Calculated properties

monoclinic Al4GeO8 (C2/m), neutral vacancy on the Al sublattice (4-fold site), 26-atom host supercell
functional: mBJ
net spin moment of the cell: 3 μB
largest spin moment on one atom: 0.789 μB

WSeS (P-1), Bi substituting for Se (site 1 of 2), 1 in 8
functional: PBE+D3(BJ)
remark: doubtful: the moment doesn't fit the electron count, so bands are partly filled on this k-mesh
net spin moment of the cell: 0.792 μB
largest spin moment on one atom: 0.098 μB

trigonal MgCd3Zn2S6 (P3m1), neutral vacancy on the Zn sublattice (site 2 of 2), 36-atom host supercell
functional: DFT (PBE)
remark: doubtful: the moment doesn't fit the electron count, so bands are partly filled on this k-mesh
net spin moment of the cell: 1.556 μB
largest spin moment on one atom: 0.229 μB

In2Al2AsPSb2 (Pmm2), Sn substituting for Al (next to 2 P and 2 Sb), 25% Sn
functional: r²SCAN0
remark: doubtful
net spin moment of the cell: 0.000 μB
largest spin moment on one atom: 0.000 μB

antifluorite magnesium germanide, neutral vacancy on the Mg sublattice, 24-atom host supercell
functional: DFT (PBEsol)
remark: doubtful
net spin moment of the cell: 0.149 μB
largest spin moment on one atom: 0.011 μB

monoclinic Al5PAs2Sb2 (Cm), Sn replacing Sb (site 1 of 2), site fraction 1/6
functional: r2SCAN meta-GGA
remark: doubtful
net spin moment of the cell: 0.331 μB
largest spin moment on one atom: 0.034 μB

trigonal InScAlN3 (P3m1), O replacing N (next to 3 In and 3 Sc), x_O = 16.7%
functional: revPBE
remark: doubtful
net spin moment of the cell: 0.280 μB
largest spin moment on one atom: 0.117 μB

zinc-blende magnesium selenide (F-43m), I replacing Se, x_I = 12.5%
functional: MS2
net spin moment of the cell: 0.980 μB
largest spin moment on one atom: 0.018 μB

tetragonal In6AlAs7 (I-4m2), neutral vacancy on the As sublattice (site 2 of 4), 28-atom host supercell
functional: DFT (PBEsol)
remark: doubtful
net spin moment of the cell: 0.394 μB
largest spin moment on one atom: 0.024 μB

hexagonal InTe (indium monotelluride) (P63/mmc), neutral vacancy on the In sublattice, 32-atom host supercell
functional: DFT-LDA
remark: doubtful
net spin moment of the cell: 0.477 μB
largest spin moment on one atom: 0.051 μB

MgMn2Te3 (P-3m1), Cu substituting for Mn (next to 1 Mg, 1 Mn and 6 Te), 1 in 12
functional: DFT (PBE)
remark: doubtful: the moment doesn't fit the electron count, so bands are partly filled on this k-mesh
net spin moment of the cell: 5.111 μB
largest spin moment on one atom: 4.271 μB

trigonal Al4TeSeS2 (P3m1), Zn replacing Al (site 3 of 4), site fraction 1/16
functional: HSE06 hybrid DFT
remark: doubtful
net spin moment of the cell: 0.000 μB
largest spin moment on one atom: 0.000 μB